At the ωB97X-D3(BJ) level, the saddle point for the gas-phase WOF4 + Al(C2H5)3 → WO(C2H5)F3 + Al(C2H5)2F ligand-exchange reaction (S = 0 pathway, step 1 of 2) shows an Al–F separation for the bond created by the reaction of 2.03 Å and an aluminum-fluorine bond order from Mayer analysis for the bond that the reaction forms of 0.27.